Simulation summary

[PBEsol] Pt3Rh (space group Pm-3m): theoretical density = 19.52 g/cc, average nearest-neighbour interatomic distance = 2.745 Å, mean interatomic distance between rhodium and its 12 nearest neighbouring atoms = 2.745 Å, mean interatomic distance between platinum and its 12 nearest neighbouring atoms = 2.745 Å
[PBEsol] rhombohedral NbTaNaKO6 (space group R3m): theoretical density = 5.726 g/cc, average nearest-neighbour interatomic distance = 2.072 Å, cell parameter a = 5.610 Å, unit-cell parameter c = 13.79 Å, mean interatomic distance between potassium and its 12 nearest neighbouring atoms = 2.809 Å, mean interatomic distance between sodium and its 12 nearest neighbouring atoms = 2.814 Å
[PBEsol] Ca3LaIn4 (space group I-4m2): theoretical density = 5.318 g/cc, average nearest-neighbour interatomic distance = 3.235 Å, cell parameter a = 7.303 Å, unit-cell parameter c = 8.412 Å, mean interatomic distance between calcium and its 12 nearest neighbouring atoms = 3.454 Å, mean interatomic distance between lanthanum and its 12 nearest neighbouring atoms = 3.458 Å
[r2SCAN] Pb8TeSSe6 (space group P2/m): theoretical density = 7.985 g/cc, average nearest-neighbour interatomic distance = 3.077 Å, cell parameter a = 7.586 Å, unit-cell parameter b = 4.384 Å, unit-cell parameter c = 14.54 Å, cell angle beta (conventional cell) = 99.96 degrees
[r2SCAN] tetragonal Cd2TeSe (space group P-4m2): theoretical density = 5.605 g/cc, average nearest-neighbour interatomic distance = 2.717 Å, mean interatomic distance between tellurium and its 4 nearest neighbouring atoms = 2.814 Å, mean interatomic distance between selenium and its 4 nearest neighbouring atoms = 2.685 Å
[r2SCAN] tetragonal In2Ag5Cd (space group I4/mmm): theoretical density = 9.709 g/cc, average nearest-neighbour interatomic distance = 2.958 Å, cell parameter a = 6.104 Å, unit-cell parameter c = 8.093 Å, mean interatomic distance between silver and its 12 nearest neighbouring atoms = 2.989 Å, mean interatomic distance between cadmium and its 12 nearest neighbouring atoms = 2.989 Å
[PBEsol] HfTiZr3N5 (space group Imm2): theoretical density = 8.405 g/cc, average nearest-neighbour interatomic distance = 2.212 Å, cell parameter a = 3.166 Å, unit-cell parameter b = 4.491 Å, unit-cell parameter c = 15.84 Å, mean interatomic distance between hafnium and its 6 nearest neighbouring atoms = 2.222 Å
[PBE] Al3InPAs3 (space group Pmm2): theoretical density = 3.877 g/cc, average nearest-neighbour interatomic distance = 2.454 Å, cell parameter a = 4.095 Å, unit-cell parameter b = 8.166 Å, unit-cell parameter c = 5.783 Å, mean interatomic distance between indium and its 4 nearest neighbouring atoms = 2.607 Å
[PBEsol] Fe2CoNiB2 (space group Cm): theoretical density = 8.081 g/cc, average nearest-neighbour interatomic distance = 2.094 Å, cell parameter a = 7.039 Å, unit-cell parameter b = 4.157 Å, unit-cell parameter c = 4.979 Å, cell angle beta (conventional cell) = 135.0 degrees
[PBEsol] orthorhombic Pb4Pd (space group Ccce): theoretical density = 11.56 g/cc, average nearest-neighbour interatomic distance = 2.863 Å, cell parameter a = 6.709 Å, unit-cell parameter b = 12.20 Å, unit-cell parameter c = 6.568 Å, mean interatomic distance between palladium and its 8 nearest neighbouring atoms = 2.883 Å
[PBE] CsTlI2Br (space group P4/mmm): theoretical density = 4.798 g/cc, average nearest-neighbour interatomic distance = 3.299 Å, cell parameter a = 6.260 Å, unit-cell parameter c = 5.926 Å, mean interatomic distance between bromine and its 2 nearest neighbouring atoms = 2.963 Å, mean interatomic distance between iodine and its 2 nearest neighbouring atoms = 3.130 Å
[PBE] trigonal SnIn2Bi2CuAu3 (space group P3m1): theoretical density = 10.38 g/cc, average nearest-neighbour interatomic distance = 2.800 Å, cell parameter a = 4.618 Å, unit-cell parameter c = 12.31 Å, mean interatomic distance between bismuth and its 10 nearest neighbouring atoms = 3.312 Å, mean interatomic distance between copper and its 10 nearest neighbouring atoms = 3.067 Å
[PBEsol] monoclinic Al2In2SeS5 (space group C2): theoretical density = 4.339 g/cc, average nearest-neighbour interatomic distance = 2.455 Å, cell parameter a = 11.04 Å, unit-cell parameter b = 6.381 Å, unit-cell parameter c = 6.794 Å, cell angle beta (conventional cell) = 123.2 degrees
[PBEsol] orthorhombic Mn2S3O (space group Pmn21) (remark: not the ground state): theoretical density = 4.032 g/cc, average nearest-neighbour interatomic distance = 2.083 Å, cell parameter a = 3.122 Å, unit-cell parameter b = 9.964 Å, unit-cell parameter c = 5.881 Å, mean interatomic distance between oxygen and its 3 nearest neighbouring atoms = 1.941 Å
[PBEsol] In4Ga2Al2Sb3As5 (space group Amm2): theoretical density = 5.226 g/cc, average nearest-neighbour interatomic distance = 2.560 Å, cell parameter a = 8.511 Å, unit-cell parameter b = 8.580 Å, unit-cell parameter c = 12.12 Å, mean interatomic distance between antimony and its 4 nearest neighbouring atoms = 2.703 Å
[PBEsol] trigonal Ga2AlIn3As3Sb3 (space group P31m): theoretical density = 5.341 g/cc, average nearest-neighbour interatomic distance = 2.609 Å, cell parameter a = 7.436 Å, unit-cell parameter c = 7.146 Å, mean interatomic distance between gallium and its 4 nearest neighbouring atoms = 2.594 Å, mean interatomic distance between aluminum and its 4 nearest neighbouring atoms = 2.595 Å
[PBEsol] MgZn2 (space group Cmcm): theoretical density = 5.262 g/cc, average nearest-neighbour interatomic distance = 2.659 Å, cell parameter a = 9.440 Å, unit-cell parameter b = 4.791 Å, unit-cell parameter c = 4.328 Å, mean interatomic distance between zinc and its 12 nearest neighbouring atoms = 2.838 Å [experimental value: MgZn2 (η', distorted Ni2In (B8_2) type, P21/m): density = 4.34 g/cm³ (density from lattice constants, precipitate in Al-Zn-Mg alloy, electron diffraction)]
[PBE] InAl5 (space group C2/m): theoretical density = 3.772 g/cc, average nearest-neighbour interatomic distance = 2.884 Å, mean interatomic distance between indium and its 12 nearest neighbouring atoms = 2.976 Å
[PBE] TaTiSi2 (space group Pmmm): theoretical density = 7.741 g/cc, average nearest-neighbour interatomic distance = 2.598 Å, mean interatomic distance between titanium and its 12 nearest neighbouring atoms = 2.811 Å, mean interatomic distance between tantalum and its 12 nearest neighbouring atoms = 2.811 Å
[r2SCAN] orthorhombic CdPbCs2Br3Cl3 (space group Pmmm): theoretical density = 4.379 g/cc, average nearest-neighbour interatomic distance = 2.958 Å, cell parameter a = 5.620 Å, unit-cell parameter b = 5.802 Å, unit-cell parameter c = 10.83 Å, mean interatomic distance between bromine and its 2 nearest neighbouring atoms = 2.871 Å
[PBE] hexagonal RbMgCl3 (rubidium magnesium chloride) (space group P63/mmc): theoretical density = 2.545 g/cc, average nearest-neighbour interatomic distance = 2.735 Å, cell parameter a = 7.227 Å, unit-cell parameter c = 6.235 Å, mean interatomic distance between rubidium and its 12 nearest neighbouring atoms = 3.715 Å [experimental value: RbMgCl3 (6H, P63/mmc): density = 2.77 g/cm³ (single crystal)]
[LDA] orthorhombic HgCsSbSe2S (space group Cmc21): theoretical density = 6.140 g/cc, average nearest-neighbour interatomic distance = 2.734 Å, cell parameter a = 4.166 Å, unit-cell parameter b = 15.26 Å, unit-cell parameter c = 10.98 Å, mean interatomic distance between selenium and its 3 nearest neighbouring atoms = 2.756 Å
[PBEsol] orthorhombic NbTaTiHfB8 (space group Pmmm): theoretical density = 8.945 g/cc, average nearest-neighbour interatomic distance = 1.985 Å, cell parameter a = 3.082 Å, unit-cell parameter b = 5.342 Å, unit-cell parameter c = 6.615 Å, mean interatomic distance between titanium and its 12 nearest neighbouring atoms = 2.418 Å
[PBEsol] monoclinic Sb4Se2STe3 (space group Cm): theoretical density = 6.279 g/cc, average nearest-neighbour interatomic distance = 2.750 Å, cell parameter a = 18.32 Å, unit-cell parameter b = 4.171 Å, unit-cell parameter c = 7.414 Å, cell angle beta (conventional cell) = 98.23 degrees
[PBEsol] cubic SnRbCsI6 (space group F-43m): theoretical density = 4.791 g/cc, average nearest-neighbour interatomic distance = 3.136 Å, cell parameter a = 11.51 Å, mean interatomic distance between cesium and its 12 nearest neighbouring atoms = 4.068 Å, mean interatomic distance between rubidium and its 12 nearest neighbouring atoms = 4.068 Å
[PBEsol] Sr3CaMg8 (space group P3m1): theoretical density = 2.315 g/cc, average nearest-neighbour interatomic distance = 3.304 Å, cell parameter a = 6.363 Å, unit-cell parameter c = 10.17 Å, mean interatomic distance between strontium and its 16 nearest neighbouring atoms = 3.749 Å, mean interatomic distance between calcium and its 16 nearest neighbouring atoms = 3.731 Å
[PBE] cubic Si3C5 (space group P-43m): theoretical density = 3.230 g/cc, average nearest-neighbour interatomic distance = 1.746 Å, cell parameter a = 4.202 Å, mean interatomic distance between carbon and its 4 nearest neighbouring atoms = 1.792 Å, mean interatomic distance between silicon and its 4 nearest neighbouring atoms = 1.876 Å
[PBEsol] cubic Na3RbF4 (space group Pm-3m): theoretical density = 3.002 g/cc, average nearest-neighbour interatomic distance = 2.516 Å, cell parameter a = 5.032 Å, mean interatomic distance between sodium and its 6 nearest neighbouring atoms = 2.516 Å, mean interatomic distance between rubidium and its 6 nearest neighbouring atoms = 2.516 Å
[PBEsol] tetragonal InTlTe5 (space group I-4): theoretical density = 6.839 g/cc, average nearest-neighbour interatomic distance = 2.861 Å, cell parameter a = 7.964 Å, unit-cell parameter c = 7.327 Å, mean interatomic distance between indium and its 4 nearest neighbouring atoms = 2.827 Å, mean interatomic distance between thallium and its 4 nearest neighbouring atoms = 2.887 Å
[PBEsol] triclinic Au2Rb2IBr5 (space group P1): theoretical density = 5.409 g/cc, average nearest-neighbour interatomic distance = 2.689 Å, cell parameter a = 7.378 Å, unit-cell parameter b = 7.475 Å, unit-cell parameter c = 8.058 Å
[PBEsol] rhombohedral AlMg3Si8 (space group R-3m): theoretical density = 2.419 g/cc, average nearest-neighbour interatomic distance = 2.505 Å, cell parameter a = 7.387 Å, unit-cell parameter c = 14.14 Å, mean interatomic distance between magnesium and its 8 nearest neighbouring atoms = 2.831 Å, mean interatomic distance between aluminum and its 8 nearest neighbouring atoms = 2.819 Å
[PBEsol] TiTaO4 (space group Pmma): theoretical density = 4.595 g/cc, average nearest-neighbour interatomic distance = 1.879 Å, cell parameter a = 3.921 Å, unit-cell parameter b = 6.380 Å, unit-cell parameter c = 8.459 Å, mean interatomic distance between tantalum and its 5 nearest neighbouring atoms = 1.957 Å